DFT results

Formula & Space group & Case & Method & Formation energy [eV] \\
\hline
Cd4 S5 Te2 Zn3 & R3m & neutral copper interstitial defect, 42-atom cell, chemical potentials of the pure elements & r2SCAN+D4 & 1.95 \\